Computed values

VZn₃Pt₅ [No. 44] / MS-B86bl / mean density of states in a window of roughly ±0.4 eV centred on E_F 0.611 states/eV per atom
Zr₆RhAs₂ [No. 157], neutral As antisite on the Zr site (As_Zr) (14-fold site), 27-atom host supercell, chemical potentials taken from the elemental phases / r2SCAN+D3(BJ) / formation enthalpy 0.1 eV
ordered PtS₀.₂₅Se₁.₂₅Te₀.₅ [No. 1], neutral Se antisite on the Pt site (Se_Pt) (site 4 of 4), 24-atom host supercell, chemical potentials taken from the elemental phases / PET-OMat-S (machine-learned potential) (remark: doubtful: it includes the strain energy of another functional's geometry) / formation enthalpy 2.0 eV
γ-Ti₃O₅, Cr dopant on a Ti site (Cr_Ti) (site 2 of 2), 1 of 12 replaced / DFT-LDA (remark: doubtful: it includes the strain energy of another functional's geometry) / substitution energy 3.2 eV
hcp Hf [No. 194] / rSCAN (remark: doubtful) / avg. Fermi velocity v_F 4.259 10⁵ m/s
NaBiHf₂O₆ [No. 44] / HSE12 / theoretical largest E_g near the Fermi energy 4.531 eV / theoretical energy separation between the highest filled and lowest empty states 4.531 eV
CaIn2Bi2 [P63/mmc], (0001) surface, 9.2 Å film / PET-OMAD-S (machine-learned potential) / γ_surf 0.5 J m-2
PbSnPo₂ [No. 166], (112̄0) surface, thickness t = 6.9 Å / MS0 / work function 4.3 eV